Compound, Symmetry, System, Theory, Remark, Result
α-cristobalite SiO2(101) with 4.9 single silanols per nm², -, "band of the Si-O stretch of OH bonded to Hf and Si (one mode per cell) at the reacting site after the step Hf-O-H* + Ti(OMe)4 → Hf-O-Ti(OMe)3* + MeOH (earlier: HfCl4 binds at O-H and loses Cl as HCl, then H2O replaces the grafted group's Cl with OH, releasing HCl (three times)), 1.6 nm² cell", rev-vdW-DF2, such values missed their lab check in r2SCAN+rVV10; the product may have lower forms, harmonic frequency ω 819 1/cm
HfO2, Pca21, "silicon incorporated on the hafnium sublattice neighboring a native oxygen interstitial, charge -2, at a 3-fold site of O, C1 symmetry, local vibrational mode: the 2nd highest of 3 found about its light atoms, mostly of atoms other than the defect's Si and O", r2SCAN meta-GGA, "its lab check passed, but had no case like this; may lie within the host's longitudinal optical band", harmonic frequency ω 833 1/cm; harmonic frequency with the defect's ²⁸Si replaced by ³⁰Si 832 1/cm; harmonic vibrational frequency with ¹⁸O substituted for ¹⁶O at the defect O atom 830 1/cm
otherwise H-covered Si(111), -, "band of the rock of SiH3 bonded to Si (2 modes per cell) at the reacting site after the step Si2H6(g) → Si2H5* + H* (at two neighbouring top atoms (bare Si and bare Si)), 1.2 nm² cell", rev-vdW-DF2, the product may have lower forms, intensity-weighted band center in the harmonic approximation 494 1/cm
bare a-InGaZnO4 (amorphous InGaZnO4) surface, -, "band of the rock of CH3 bonded to Ga (2 modes per cell) at the reacting site after the step AlMe2* → AlMe* + Me* (earlier: AlMe3 monomer dissociates at its bond to Me), A_cell = 1.2 nm²", DFT (PBEsol), "such values missed their lab check in r2SCAN+rVV10; one small patch, and a learned potential made the glass; the product may have lower forms", intensity-weighted band center in the harmonic approximation 744 1/cm
β-Si3N4(0001) with NH2 and NH coverages of 6.0 and 6.0 nm⁻², -, "band of the rock of NH2 bonded to Si (4 modes per cell) at the reacting site before the step Ru(chd)(CO)3 → Ru(chd)(CO)2* + CO (chd = 1,3-cyclohexadiene), A_cell = 1.5 nm²", rev-vdW-DF2, "such values missed their lab check in r2SCAN+rVV10; less sure, as it couples to atoms that were held", intensity-weighted band center in the harmonic approximation 869 1/cm